First-principles data

1. Ga2InTeSe2 (P3m1), pressurized to 0.5 GPa: M06-HF calculated electronic band gap 5.5 eV
2. C5FeSe5 (C2/c), under biaxial strain of -1% in the (100) plane: HSE06 calculated electronic band gap 2.2 eV